orthorhombic Si2N2O (disilicon dinitride oxide) [Cmc21, No. 36], F at the O position complexed with a N vacancy, charge -1, spin 1/2, about C1 symmetry, nucleus: Si with 1 F at 1.68 Å, 2 N at 1.82 Å and 1 Si at 2.51 Å, with the most spin by DFT-HSE06 => integrated spin magnetization in the atom's Voronoi volume 0.294 electrons, PAW-sphere s spin population of the atom 0.029 electrons, local p-channel spin population (PAW-sphere projection) 0.067 electrons, d-orbital spin population in the atom's PAW sphere 0.023 electrons
α-cristobalite SiO2(101) with 4.9 single silanols per nm², etch step (*O)3SiF + H2O(g) + H2O(g) → (*O)2SiF(OH) + *OH + H2O(g) (H2O breaking the Si-O back bond, with a second H2O as the proton's relay), 1.63 nm² cell by r2SCAN+rVV10 (remark: this method missed its lab check on barriers) => activation energy E_a with respect to the adsorbed reactant state 1.35 eV, ΔE_TS vs. isolated reactants 0.10 eV, reverse barrier height measured from the adsorbed product state 0.33 eV
aminated monoclinic-phase HfO2(001) whose surface holds 3.8 bridging NH2 and 3.8 bridging OH per nm², etch step *Hf + *NH2 + HF(g) + NH3(g) → *Hf-F + NH3(g) + NH3(g) (HF turning NH2 into NH3, with NH3 as the proton's relay), 1.06 nm² cell by transition-state theory on RPBE//r2SCAN+rVV10 (remark: not checked against measurements; a lower path may exist; the products lie above the transition state; the surface is metastable, as it has a lower form) => log10 of the rate coefficient in s⁻¹ for crossing the activation barrier from the adsorbed state, 25 °C 10.9, log10 of the rate coefficient in s⁻¹ for crossing the activation barrier from the adsorbed state, 250 °C 11.5
bare ruthenium(0001), reaction [C2H5S]* + HfCp(NMe2)3 → NMe2* + [C2H5S]Hf(C5H5)(NMe2)2 (HfCp(NMe2)3 = (cyclopentadienyl)tris(dimethylamido)hafnium) at a full inhibitor layer of ethanethiol (bound by EtSH → C2H5S* + ½ H2; 6.3 per nm²), 1.57 nm² cell, gas at 10 Pa by transition-state theory on optB88-vdW//r2SCAN+rVV10 (remark: not checked against measurements; a structure isn't fully relaxed; an inhibitor lifts off the surface, over an unknown barrier; from a constrained structure, not a true saddle; the final products' energy is unknown; with estimated vibrations) => lg(r_net / s⁻¹) per site, competing pathways excluded, T = 150 °C -58.0, lg(r_net / s⁻¹) per site, competing pathways excluded, T = 250 °C -48.2, lg(r_net / s⁻¹) per site, competing pathways excluded, T = 350 °C -41.6
interstitial Re in amorphous Ta36Si14N50, relaxed from the largest voids, mean over sites by RPBE on r2SCAN geometries (remark: not checked against measurements; a learned potential made the glass; the glass settled further at some sites) => incorporation energy with respect to bulk Re 1.02 eV
amorphous form of InGaZnO4, Zn atom (with a share of the trapped electrons; neighbours O at 1.87 and 2.07 Å; H at 2.20 Å; nearest metal Ga at 2.32 Å; 1.87 Å from the defect) at an O vacancy holding one H (charge -1; as H on metal; the missing O was bonded to 1 Ga and 2 Zn; nearest metals Zn at 1.9 Å, Ga at 2.0 Å, Zn at 2.1 Å, Ga at 2.6 Å and Zn at 2.9 Å) by HSE06 ΔSCF on r2SCAN geometries (remark: not checked against measurements; a learned potential made the glass; metals trap two of the electrons, and in HSE06 such forms are almost never as stable as charge +1; includes a lasting rearrangement of the glass; without the cell's charged background, about 0.2 eV higher per unit of positive charge) => Zn 2p XPS binding energy shift vs. the mean over Zn atoms in the defect-free film 0.38 eV
cyclo[CH(SiCl)CHCHCHCH](ads) on NiSi(111), Ni/Si-terminated by rev-vdW-DF2 (remark: this method missed its lab check) => E_form using HCl, SiH4, CH4 and H2 gases as references 3.20 eV
bare molybdenum(110), reaction SiPh(OMe)3 → SiPh(OMe)2* + OMe* (SiPh(OMe)3 = trimethoxy(phenyl)silane), 1.12 nm² cell, gas at 10 Pa by transition-state theory on optB88-vdW//r2SCAN+rVV10 (remark: r2SCAN+rVV10 missed its lab check on sticking probabilities; crowded by its periodic images) => Arrhenius E_a of the reaction from the adsorbed state at 250 °C 0.48 eV, log10(k/s⁻¹) from the adsorbed state at 250 °C 7.6, log10(k_rev/s⁻¹) at 250 °C 2.8, log10(forward TOF / s⁻¹) at 250 °C, without the back reaction 4.2
clean (110) surface of NiAl, C atom (bonded to 3 H and N; C-N 1.44 Å) of intact adsorbed Al(NMe2)3, coverage 1.08 per nm² by r2SCAN ΔSCF on r2SCAN+rVV10 geometries (remark: not checked against measurements) => initial-state part of the C 1s shift (relative to C bonded to 3 H and N in gaseous Al(NMe2)3, after adding the adsorbate-free surface's work function) 0.65 eV
β-Si3N4(0001) with 6.0 NH2/nm² and 6.0 NH/nm², band of the Si-N stretch of NH2 bonded to Si (mixed with the motion of the slab's own bonds; 2 modes per cell) at the reacting site after the step N-H* + MoCl5 → N-MoCl4* + HCl, 1.5 nm² cell by rev-vdW-DF2 (remark: such values missed their lab check in r2SCAN+rVV10; the product may have lower forms) => intensity-weighted average harmonic wavenumber 844 cm^-1
reaction CuO(cod)* → Cu(cod)* + O* on Cu(111), cod: 1,5-cyclooctadiene by r2SCAN+rVV10//rev-vdW-DF2 (remark: the same calculation in rev-vdW-DF2 missed its lab check; the saddle has no imaginary mode on a rigid slab; the top lies below the separated reactants or products) => E_a from the adsorbed reactant 0.08 eV
product complex of the gas-phase protolysis Ni(CH2CHCH2)Cp + CH3OH → Ni(CH2CHCH2)(CH3O) + CpH, singlet by PW6B95-D3(BJ)//ωB97X-D3(BJ) (remark: not checked against measurements) => relative enthalpy at 298 K (vs. separated reactants) 67.6 kJ mol⁻¹
Si (silicon), substitutional Rh impurity, net spin 1 μB at charge 0 and 0 μB at charge -1 by DFT-r2SCAN (remark: such energies were too low in their lab check) => vertical photoionization energy for electron emission from charge state -1 0.20 eV, E_em for hole capture at q = -1 (vertical, if radiative) 0.57 eV
tetragonal P42/nmc Hf0.5Zr0.5O2 with Gd substituting 6.25% of the cation sites and charge-compensating vacancies on 1.56% of the O sites, clamped to the polar phase's (111) plane at +2% biaxial strain, in its own lowest orientation, one quasi-random Hf15Zr15Gd2O63 cell by DFT (LDA) (remark: the same calculation in r2SCAN+rVV10 missed its lab check; the tetragonal cell is distorted, and is tetragonal only on average) => total energy difference with respect to the Pca2_1 ferroelectric film 0.9 meV per formula unit
h-BN-like GaN with 33.3% Sc substitution on the cation sublattice, layers constrained to be planar, clamped to the wurtzite phase's (0001) plane at -1% biaxial strain, one quasi-random Ga32Sc16N48 cell by r2SCAN+rVV10 => average AIM (Bader) charge of Ga 1.68 e, average AIM (Bader) charge of Sc 1.87 e, average AIM (Bader) charge of N -1.74 e
gas-phase ligand exchange Ir(acac)(CO)2 + SiH(CH3)3 → IrH(CO)2 + Si(CH3)3(OC(CH3)(CHC(CH3)(O))), acac: acetylacetonate by PW6B95-D3(BJ)//ωB97X-D3(BJ) (remark: not checked against measurements) => ΔH_TS (298 K, singlet, step 1 of 2, vs. separated reactants) 72.7 kJ mol⁻¹
the gas-phase dissociative ionization e⁻ + InF2I → InFI + F⁺ + 2 e⁻ by CCSD(T)//ωB97X-D3(BJ) (remark: not checked against measurements) => thermochemical threshold at 0 K 21.80 eV
clean (111) surface of iridium, F atom (in F3S; bonded to S; one of 3 alike) of reacted SF6 (split into F3S (on Ir) and 3 × F (on Ir)), coverage 0.98 per nm² by r2SCAN ΔSCF on r2SCAN+rVV10 geometries (remark: its lab check passed, but had no case like this; other products may be lower) => fluorine 1s electron binding energy below the Fermi level after calibration against a single experimental peak 686.55 eV
zincblende boron phosphide, Cr interstitial, neutral, 1e20 defects/cm³ by HSE06 (partly with r2SCAN force constants) + T-matrix and Boltzmann transport (remark: the same calculation in r2SCAN missed its lab check; from a small supercell, whose images affect the defect strongly) => κ_L (300 K, massless defect, IFC perturbation only) 254 W m-1 K-1
bixbyite indium sesquioxide [Ia-3, No. 206], Cr at the In position, on the In site with 6 O neighbours at a mean 2.19 Å, net spin 2 μB at charge +1 and 3 μB at charge 0, in a metastable form at charge 0 by DFT-HSE06 => (+/0) thermodynamic transition level above the valence band edge 1.52 eV, (+/0) thermodynamic transition level below the conduction band edge 1.09 eV
aqueous cleavage of the Si-O bond of SiF3-OSO2OH (a cluster model of SiO2 in sulfuric acid) by HF2⁻, 3 further explicit waters, etchant at 1 mol/L, associative path by r2SCAN-D4/SMD//B3LYP-D4 (remark: this method missed its lab check; the change with temperature is unreliable) => log10(k_Eyring/s⁻¹) per bond at 80 °C with 1 mol/L etchant 9.9
hexagonal PdBi intermetallic [P63/mmc, No. 194] by RPBE + Boltzmann transport with electron-phonon scattering (remark: the same calculation in r2SCAN missed its lab check) => a-axis phonon-limited resistivity at 295 K 12.3 micro-ohm cm, electron-phonon resistivity at 295 K along [001] 16.2 micro-ohm cm, resistivity due to phonon scattering at T = 295 K (1/σ_avg, with σ averaged over directions) 13.4 micro-ohm cm, λ_mfp at 295 K, from ρλ/ρ_e-ph 7.89 nm
gaseous SiBr(OMe)3, name: bromotrimethoxysilane by PBE0-D3(BJ)//ωB97X-D3(BJ) (remark: not checked against measurements; the ion is at best metastable) => EA (adiabatic) -0.36 eV, vertical photodetachment energy of the anion 1.99 eV
amorphous mixed oxide of indium, gallium and zinc in the atomic proportions 1:1:4, Ga atom (bonded to 4 O; 3.30 Å from the defect) at an O vacancy holding one H (charge -1; as H on metal; the missing O was bonded to 1 Ga and 2 Zn; nearest metals Zn at 1.6 Å, Zn at 1.7 Å, Zn at 2.1 Å, Zn at 2.2 Å and Zn at 3.3 Å) by DFT-r2SCAN (remark: such values missed their lab check; a learned potential made the glass; it may ionize in a larger cell; metals trap two of the electrons, and in HSE06 such forms are almost never as stable as charge +1; includes a lasting rearrangement of the glass) => ⁷¹Ga C_Q -7.5 MHz, η_Q 0.45
AlF2I adsorbate on Al3Ti(110), Al-terminated by detailed balance with unit sticking on optB88-vdW//rev-vdW-DF2 (remark: the same calculation in rev-vdW-DF2 missed its lab check on binding energies) => log₁₀ of the desorption rate coefficient in s⁻¹ at 200 °C -6.2, log₁₀ of the desorption rate coefficient in s⁻¹ at 300 °C -2.1, log₁₀ of the desorption rate coefficient in s⁻¹ at 400 °C 0.8
tetragonal (P42/nmc) HfO2 with Ba on 3.12% of the cation sites and compensating vacancies on 1.56% of the O sites, clamped to the polar phase's (111) plane at -1% biaxial strain, in its own lowest orientation, one quasi-random Hf31BaO63 cell by DFT-PBEsol (remark: not checked against measurements; the tetragonal cell is distorted, and is tetragonal only on average) => orientationally averaged ε_∞ 5.16
gas-phase reaction SiF3(SH) → SiF3 + SH by PBE0-D3(BJ) => initial-state Si-S bond length for the ligand that is lost 2.090 angstrom, cumulative Wiberg-Mayer bond order of the leaving ligand to the remaining fragment 1.02, relaxed stretching force constant of the bond being broken 289 N/m, QTAIM charge of the leaving ligand in the reactant -0.66 e, electronic dissociation energy to frozen fragments 404 kJ mol⁻¹
P21/c Hf0.5Zr0.5O2 co-doped with 3.12% Al and 3.12% Y on the cation sublattice, charge-compensated by vacancies on 1.56% of O sites, stress-free, one quasi-random Hf15Zr15AlYO63 cell by r2SCAN+rVV10 => average effective coordination number of Y 6.7, mean bond length at Y sites 2.254 angstrom, average effective coordination number of O 3.4, mean bond length at O sites 2.125 angstrom
amorphous mixed oxide of indium, gallium and zinc in the atomic proportions 2:3:1, Ga atom (bonded to 5 O at 1.84 to 2.08 Å), defect-free, quenched sample 2 by r2SCAN with semicore states (remark: such values missed their lab check; a learned potential made the glass) => ⁷¹Ga C_Q -16.7 MHz
amorphous In-Ga oxide (In:Ga = 2:1), O atom (neighbours In at 2.13 Å (which has 6 O), In at 2.16 Å (6 O), In at 2.17 Å (6 O), In at 2.35 Å (6 O); 2.87 Å from the defect) at interstitial H (charge -1; as H on metal; nearest metals In at 1.8 Å, In at 2.2 Å, In at 2.5 Å, In at 3.0 Å and In at 3.2 Å) by r2SCAN ΔSCF (remark: not checked against measurements; a learned potential made the glass; usually not the lowest form at this charge; includes a lasting rearrangement of the glass; without the cell's charged background, about 0.2 eV higher per unit of positive charge) => O 1s XPS binding energy shift vs. the mean over O atoms in the defect-free film -0.03 eV